First-principles data

compound & symmetry & case & method & calculated band gap [eV] \\
\hline
Mg9InSn2 & P4/mmm & - & SG4 & 0.00 \\
Zr2RuVN4 & P3m1 & on the lattice of Zr2NbVN4 & HISS & 0.00 \\
SbNTe & P2$_1$/c, #14 & - & HSE06+D3(BJ) & 1.10 \\
Ba$_2$IrZnN & P4/mmm, #123 & uniaxially strained by +1% along [110] & rev-vdW-DF2 & 0.00 \\